Simulation summary

Compound & Symmetry & Theory & Remark & net spin moment [μB per atom] \\
\hline
K$_3$BiSe$_3$ & P2$_1$3, #198 & r2SCAN+rVV10 & - & 0.00 \\
La$_2$Ni$_3$Ge & P$\bar{6}$m2, #187 & r2SCAN & the magnetic order is undecided & 0.08 \\
BaMg$_2$Si$_2$O$_7$ & C2/c, #15 & r2SCAN & - & 0.00 \\
Mg8Hg3ReS12 & P1 & r2SCAN & - & 0.00 \\
CsMo$_3$Se$_3$ & P6$_3$/m, #176 & r2SCAN & - & 0.00 \\
sodium niobium oxide & Pnma, #62 & r2SCAN & - & 0.00 \\
tantalum dioxide & P2$_1$/c, #14 & r2SCAN & - & 0.00 \\
Ge2AsTe6 & C2/c & r2SCAN & - & 0.00 \\
KBa$_4$Sb$_3$O & I4/mcm, #140 & r2SCAN+rVV10 & - & 0.00 \\
LuPtP & P$\bar{6}$m2, #187 & r2SCAN & - & 0.00 \\
MgAgZn & Cmcm, #63 & r2SCAN & - & 0.00 \\
Ag$_2$BeSnS$_4$ & I$\bar{4}$2m, #121 & HSE06 & - & 0.00 \\
digallium pentatelluride & C2/m, #12 & r2SCAN+rVV10 & - & 0.00 \\
Ne63F & Fm-3m & rev-vdW-DF2 & the magnetic order is undecided & 0.02 \\
Np$_2$Ru$_3$Ge & R$\bar{3}$m, #166 & r2SCAN & - & 1.03 \\
Sc5BSe4 & C2/m & r2SCAN & - & 0.00 \\
SnGeNb$_2$(PO$_4$)$_6$ & R3, #146 & r2SCANh & - & 0.00 \\
ordered Mg$_{0.8}$Zn$_{0.2}$Se & Cmc2$_1$, #36 & r2SCAN+rVV10 & - & 0.00 \\
spinel magnesium orthosilicate & - & HSE06 & - & 0.00 \\
orthorhombic lanthanum lutetium oxide & - & r2SCAN+rVV10 & - & 0.00 \\
magnesium zirconate & R$\bar{3}$, #148 & HSE06 & - & 0.00 \\
SrFeSbO5 & C2/c & r2SCAN & - & 0.00 \\
HfSnO$_4$ & P2/c, #13 & HSE06 & - & 0.00 \\
Ni2Rh13 & P-1 & r2SCAN & - & 0.80 \\